Computed values

According to HSE06 on r²SCAN geometries, a metal with a share of the trapped electrons at interstitial H (charge -1; with two electrons trapped on metals) in amorphous InGaZnO_x (In/Ga/Zn molar ratio 4/1/1) (remark: such values missed their lab check, which had only other elements; a learned potential made the glass; some sites may ionize in a larger cell; some sites aren't minima in HSE06; most sites include a lasting rearrangement of the glass; most sites are probably less stable than at charge +1) has an average magnitude of C_Q = e²qQ/h for ¹¹⁵In over the 9 sites with In–O coordination number 5 of 224 MHz.
According to LAK on r²SCAN geometries, a metal with a share of the trapped electrons at interstitial H (charge -1; with two electrons trapped on metals) in amorphous In-Ga mixed oxide with a molar In-to-Ga ratio of 1:5 (remark: such values missed their lab check, which had only other elements; a learned potential made the glass; some sites may ionize in a larger cell; most sites include a lasting rearrangement of the glass; most sites are probably less stable than at charge +1) has an average magnitude of C_Q = e²qQ/h for ¹¹⁵In over the 4 sites with In–O coordination number 5 of 279 MHz.
At the r2SCAN level, the nearest metal to an H on metal at an O vacancy holding two H (charge 0) in amorphous InGaZnO_x (In/Ga/Zn molar ratio 3/1/1) (remark: such values missed their lab check, which had only other elements; a learned potential made the glass; some sites aren't minima in HSE06) shows an average absolute ¹¹⁵In quadrupole coupling constant C_Q over 6 sites occupied by In of 249 MHz, a minimum magnitude of the ¹¹⁵In quadrupolar coupling constant C_Q over 6 In sites of 124 MHz, an unsigned quadrupolar coupling C_Q of the ¹¹⁵In nucleus, greatest value among 6 sites where the species is In of 366 MHz and a 1σ width of the distribution of indium-115 quadrupolar coupling (C_Q) magnitudes over 6 In sites of 95 MHz.
According to HSE06 on r²SCAN geometries, a metal with a share of the trapped electrons at interstitial H (charge -1; with two electrons trapped on metals) in amorphous InGaZnO_x (In/Ga/Zn molar ratio 1/2/1) (remark: such values missed their lab check, which had only other elements; a learned potential made the glass; some sites may ionize in a larger cell; most sites include a lasting rearrangement of the glass; most sites are probably less stable than at charge +1) has an average magnitude of C_Q = e²qQ/h for ¹¹⁵In over the 4 sites with In–O coordination number 5 of 346 MHz.
According to r2SCAN, the metal atom (of those within 4 Å) whose 1s level changes most at an O vacancy (charge +2) in amorphous In-Zn oxide (In:Zn = 2:1) (remark: such values missed their lab check, which had only other elements; a learned potential made the glass; some sites aren't minima in HSE06; some sites include a lasting rearrangement of the glass) has an average magnitude of C_Q = e²qQ/h for ¹¹⁵In over the 3 sites with In–O coordination number 6 of 200 MHz.
According to LAK on r²SCAN geometries, the metal atom (of those within 4 Å) whose 1s level changes most at interstitial H (charge +1) in non-crystalline In$_{2}$O$_{3}$ (remark: such values missed their lab check, which had only other elements; a learned potential made the glass; some sites aren't minima in HSE06; some sites include a lasting rearrangement of the glass) has an average absolute ¹¹⁵In quadrupole coupling constant C_Q over 29 sites occupied by In of 208 MHz, a minimum magnitude of the ¹¹⁵In quadrupolar coupling constant C_Q over 29 In sites of 80 MHz, an unsigned quadrupolar coupling C_Q of the ¹¹⁵In nucleus, greatest value among 29 sites where the species is In of 309 MHz, a 1σ width of the distribution of indium-115 quadrupolar coupling (C_Q) magnitudes over 29 In sites of 55 MHz, an average magnitude of C_Q = e²qQ/h for ¹¹⁵In over the 13 sites with In–O coordination number 5 of 223 MHz and an average magnitude of C_Q = e²qQ/h for ¹¹⁵In over the 14 sites with In–O coordination number 6 of 192 MHz.
According to r2SCAN, the nearest metal to an H on metal at an O vacancy holding one H (charge +1) in amorphous InGaZnO_x (In/Ga/Zn molar ratio 2/1/2) (remark: such values missed their lab check, which had only other elements; a learned potential made the glass; some sites include a lasting rearrangement of the glass) has an average absolute ¹¹⁵In quadrupole coupling constant C_Q over 4 sites occupied by In of 321 MHz, a minimum magnitude of the ¹¹⁵In quadrupolar coupling constant C_Q over 4 In sites of 224 MHz, an unsigned quadrupolar coupling C_Q of the ¹¹⁵In nucleus, greatest value among 4 sites where the species is In of 430 MHz and a 1σ width of the distribution of indium-115 quadrupolar coupling (C_Q) magnitudes over 4 In sites of 103 MHz.
At the LAK on r²SCAN geometries level, the metal atom (of those within 4 Å) whose 1s level changes most at interstitial H (charge +1) in amorphous In-Ga-Zn oxide (In:Ga:Zn = 5:1:3) (remark: such values missed their lab check, which had only other elements; a learned potential made the glass; some sites aren't minima in HSE06; some sites include a lasting rearrangement of the glass) shows an average absolute ¹¹⁵In quadrupole coupling constant C_Q over 14 sites occupied by In of 220 MHz, a minimum magnitude of the ¹¹⁵In quadrupolar coupling constant C_Q over 14 In sites of 78 MHz, an unsigned quadrupolar coupling C_Q of the ¹¹⁵In nucleus, greatest value among 14 sites where the species is In of 355 MHz, a 1σ width of the distribution of indium-115 quadrupolar coupling (C_Q) magnitudes over 14 In sites of 77 MHz, an average magnitude of C_Q = e²qQ/h for ¹¹⁵In over the 9 sites with In–O coordination number 5 of 259 MHz and an average magnitude of C_Q = e²qQ/h for ¹¹⁵In over the 5 sites with In–O coordination number 6 of 148 MHz.